Simulation summary

compound  space group  system  method  result
HgMg3S4  P3m1  -  HSE06@PBE  calculated E_g 2.20 eV
Cu2ScGaO4  P-3m1  -  PBE  modulus of rigidity (Hill average) 49.83 GPa; E_VRH 133.6 GPa; elastic stiffness c11 200.4 GPa; elastic stiffness c12 74.16 GPa; elastic stiffness c13 94.55 GPa
PdCoSi4  R-3m  at 16 GPa  PBE  electronic DOS in a window of about ±0.4 eV centered on the Fermi energy 0.209 states/eV per atom
TiPdNi2Ge4  Pm  -  PBE  electronic DOS in a window of about ±0.2 eV centered on the Fermi energy 0.677 states/eV per atom